Calculated properties

Calculations on Sr-site-substituted SrTiO₃ in the perovskite structure (1 Ba per 4 f.u.) ((111) film at -2% biaxial strain, space group Pm, pseudocubic axes a ≤ b ≤ c) with PBEsol on r2SCAN+rVV10 geometries (remark: not checked against measurements; for one orientation of the dopants) yield an average BEC of Ba along a of 2.75 e, an average Born dynamical charge of Ba along b of 2.78 e, a mean cc component of the Born effective charge tensor of Ba of 2.78 e, an average BEC of Sr along a of 2.57 e, an average Born dynamical charge of Sr along b of 2.57 e and a mean cc component of the Born effective charge tensor of Sr of 2.57 e.

With PBEsol on r2SCAN+rVV10 geometries, we obtain for Ti-site-substituted BaTiO₃ in the perovskite structure (7 Sn per 8 f.u.) (one quasi-random cell, stress-free, space group Pm-3m, pseudocubic axes a ≤ b ≤ c) (remark: not checked against measurements) an average BEC of Ba along a of 2.78 e, an average Born dynamical charge of Ba along b of 2.78 e, a mean cc component of the Born effective charge tensor of Ba of 2.78 e, an average BEC of Sn along a of 4.55 e, an average Born dynamical charge of Sn along b of 4.55 e and a mean cc component of the Born effective charge tensor of Sn of 4.55 e.

Calculations on RP Ba₂ZrO₄ ((001) film at +2% biaxial strain, space group P42/ncm, the ideal Ruddlesden-Popper cell's axes a ≤ b) with PBEsol on r2SCAN+rVV10 geometries (remark: not checked against measurements) yield an average BEC of Ba along a of 2.50 e, an average Born dynamical charge of Ba along b of 2.50 e, a mean cc component of the Born effective charge tensor of Ba of 3.05 e, an average BEC of Zr along a of 5.78 e, an average Born dynamical charge of Zr along b of 5.78 e and a mean cc component of the Born effective charge tensor of Zr of 5.32 e.

Calculations on Sr-site-substituted SrTiO₃ in the perovskite structure (3 Ba per 4 f.u.) (lowest arrangement found, (001) film at +1% biaxial strain, space group Pmm2, pseudocubic axes a ≤ b) with PBEsol on r2SCAN+rVV10 geometries (remark: not checked against measurements; for one orientation of the dopants) yield an average BEC of Ba along a of 2.81 e, an average Born dynamical charge of Ba along b of 2.81 e, a mean cc component of the Born effective charge tensor of Ba of 2.73 e, an average BEC of Sr along a of 2.63 e, an average Born dynamical charge of Sr along b of 2.63 e and a mean cc component of the Born effective charge tensor of Sr of 2.58 e.

Calculations on an anatase TiO₂ supercell of 16 formula units with 1 Ba and 2 Ta substituting for Ti (lowest arrangement found, stress-free, space group P1, the ideal anatase cell's axes a ≤ b) with PBEsol on r2SCAN+rVV10 geometries (remark: not checked against measurements) yield an average BEC of Ba along a of 2.93 e, an average Born dynamical charge of Ba along b of 2.79 e, a mean cc component of the Born effective charge tensor of Ba of 3.18 e, an average BEC of O along a of -2.99 e, an average Born dynamical charge of O along b of -3.01 e and a mean cc component of the Born effective charge tensor of O of -2.63 e.

Calculations on perovskite-type BaSnO₃ ((001) film at -1% biaxial strain, space group P4/mmm, pseudocubic axes a ≤ b) with PBEsol on r2SCAN+rVV10 geometries (remark: not checked against measurements; functionals give different space groups) yield an average BEC of Ba along a of 2.78 e, an average Born dynamical charge of Ba along b of 2.78 e, a mean cc component of the Born effective charge tensor of Ba of 2.78 e, an average BEC of Sn along a of 4.41 e, an average Born dynamical charge of Sn along b of 4.41 e and a mean cc component of the Born effective charge tensor of Sn of 4.45 e.

Calculations on perovskite-type BaTiO₃ ((110) film at -2% biaxial strain, space group Amm2, pseudocubic axes a ≤ b) with PBEsol on r2SCAN+rVV10 geometries (remark: not checked against measurements) yield an average BEC of Ba along a of 2.82 e, an average Born dynamical charge of Ba along b of 2.82 e, a mean cc component of the Born effective charge tensor of Ba of 2.77 e, an average BEC of Ti along a of 6.20 e, an average Born dynamical charge of Ti along b of 6.20 e and a mean cc component of the Born effective charge tensor of Ti of 7.01 e.

Calculations on perovskite SrHfO3 with 6 Ba for Sr in 8 formula units (one quasi-random cell, stress-free, space group P2/m, pseudocubic axes a ≤ b ≤ c) with PBEsol on r2SCAN+rVV10 geometries (remark: not checked against measurements; its symmetry isn't settled) yield an average BEC of Ba along a of 2.71 e, an average Born dynamical charge of Ba along b of 2.72 e, a mean cc component of the Born effective charge tensor of Ba of 2.78 e, an average BEC of Sr along a of 2.60 e, an average Born dynamical charge of Sr along b of 2.55 e and a mean cc component of the Born effective charge tensor of Sr of 2.69 e.